1. low-density a-InGaZnO$_{4}$ (ρ = 4.75 g/cm³), O atom (of a hydroxyl; neighbours Zn at 1.90 Å (which has 4 O), In at 2.42 Å (5 O); H at 0.965 Å; 0.97 Å from the defect) at interstitial H (charge -1; as a hydroxyl; nearest metals Zn at 2.5 Å, In at 2.9 Å, Ga at 3.3 Å, Ga at 3.4 Å and Zn at 3.6 Å): LAK on r²SCAN geometries (remark: such values missed their lab check; a learned potential made the glass; it may ionize in a larger cell; metals trap two of the electrons, and in HSE06 such forms are almost never as stable as charge +1) quadrupole coupling C_Q of ¹⁷O -7.19 MHz, field-gradient asymmetry η 0.60